DFT results

Q: What does rev-vdW-DF2 give for Sn<sub>7</sub>Ir<sub>2</sub>Ca (I4/mmm)?
A: The density of states within about 0.2 eV of the Fermi level is 0.412 states/eV per atom.

Q: What does OFR2 give for MnOsSi2 (P21)?
A: The density of states within about 0.2 eV of the Fermi level is 0.654 states/eV per atom, the spin polarisation near the Fermi level is 2.07 % and the largest spin moment on one atom is 2.398 μB.

Task: estimate the r²SCAN result for BiAg<sub>2</sub>Pd<sub>5</sub> (I4/mmm).
Answer: density of states within about 0.2 eV of the Fermi level 0.435 states/eV per atom

Task: estimate the GFN1-xTB (tight binding) result for Nb<sub>5</sub>Se<sub>4</sub> (I4/m) (+2% equibiaxial strain in (110)).
Answer: density of states within about 0.2 eV of the Fermi level 1.647 states/eV per atom

Task: estimate the r²SCAN+D3(BJ) result for Cu<sub>3</sub>AsS<sub>3</sub>Se (Cm) (-2.25% equibiaxial strain in (010)).
Answer: density of states within about 0.2 eV of the Fermi level 0.101 states/eV per atom

Task: estimate the HSE result for Ag<sub>3</sub>Ti (I4/mmm).
Answer: density of states within about 0.2 eV of the Fermi level 0.399 states/eV per atom, spin polarisation near the Fermi level 22.51 % and largest spin moment on one atom 1.162 μB

Task: estimate the BEEF-vdW result for Ni<sub>3</sub>Hf<sub>4</sub> (P6/mmm).
Answer: density of states within about 0.2 eV of the Fermi level 0.815 states/eV per atom

Task: estimate the r²SCAN result for Cd<sub>2</sub>Ti<sub>6</sub>C (Fm-3m) (in the Ti<sub>6</sub>Al<sub>2</sub>C lattice).
Answer: density of states within about 0.2 eV of the Fermi level 1.400 states/eV per atom

Q: What does AM05 give for Cu<sub>2</sub>Co<sub>2</sub>Ti<sub>3</sub> (I4/mmm) (external pressure of 9 GPa)?
A: The density of states within about 0.2 eV of the Fermi level is 0.878 states/eV per atom and the largest spin moment on one atom is 0.001 μB.

Task: estimate the DFT-LDA result for AsSb<sub>5</sub> (Cm) (-1.6% equibiaxial strain in (001)).
Answer: density of states within about 0.2 eV of the Fermi level 0.115 states/eV per atom

Q: What does HSE give for CmPt<sub>2</sub> (Fd-3m) (uniaxial strain ε = -1% along [111])?
A: The density of states within about 0.2 eV of the Fermi level is 0.309 states/eV per atom, the spin polarisation near the Fermi level is 28.51 % and the largest spin moment on one atom is 6.921 μB.

Task: estimate the AM05+SOC result for MoTiP<sub>2</sub> (P6<sub>3</sub>/mmc).
Answer: density of states within about 0.2 eV of the Fermi level 0.506 states/eV per atom